DFT results

Formula & Symmetry & System & Functional & Remark & Result \\
\hline
MgCdZnO$_3$ & P3m1, trigonal & +1.5% axial strain in the [1-100] direction & PBE+D3(BJ) & - & strain energy E$_s$ 1.370 meV per atom; uniaxial stress (tension positive) 2.604 GPa \\
Fe$_2$AsCl & - & free-standing 2D crystal, uniaxial ε = +1.6% along the shortest lattice translation & DFT-PBEsol & - & mean nearest-neighbour distance 2.401 Å; vertical distance between the top and bottom atoms 3.415 Å; shortest Fe–neighbor distance in the first coordination shell 2.399 Å; d$_{max}$ from Fe to its first coordination shell 2.414 Å; resulting in-plane strain in the transverse direction -1.704 % \\
RuPdNi$_2$Si$_8$ & P4/mmm, tetragonal & - & PET-OMat-S (machine-learned potential) & - & formation enthalpy -0.3 eV atom⁻¹ \\
Ba$_2$ZrSnO$_6$ & Fm-3m, cubic & pressurized to 8 GPa & rigid-ion Morse (force field) & - & volume per atom 14 A^3/atom \\
Mg$_2$SnSiN$_4$ & C2, monoclinic & ε$_{biax}$ = +3.6% in the (001) plane & DFT-r2SCAN & - & computed bandgap 2.3 eV \\
WRu$_2$Co & P4/mmm, tetragonal & - & DFT-PBEsol & - & computed bandgap 0.0 eV \\
orthorhombic LaInO3 & Pnma & +0.75% uniaxial strain along [010] & MACE-MPA-0 (machine-learned potential) & - & strain energy E$_s$ 0.316 meV per atom; uniaxial stress (tension positive) 0.928 GPa \\
CdHg5Te6 & C2 & +1% biaxial strain in the (001) plane & DFT (LDA) & - & hole conductivity effective mass (directional harmonic mean) 0.646 m0; strain energy E$_s$ 1.346 meV per atom; average in-plane stress (tensile positive) 0.728 GPa \\
WMoS3Se & P3m1 & -1.5% biaxial strain in the (0001) plane, other dimensions held & PBE+D3(BJ) & - & mean nearest-neighbour distance 2.416 Å; shortest W–neighbor distance in the first coordination shell 2.396 Å; d$_{max}$ from W to its first coordination shell 2.517 Å \\
GeSi$_5$ & P3m1, trigonal & pressurized to 3 GPa & DFT-r2SCAN & without LO-TO splitting & ω$_{max}$(Γ) 523 cm-1 \\
InGaS2 & - & sheet & GLLB-SC & - & computed bandgap 3.2 eV \\
Cd$_6$S$_2$SeTe$_3$ & Cm, monoclinic & ε$_{biax}$ = +1% in the (001) plane & DFT (LDA) & - & volume per atom 29 A^3/atom \\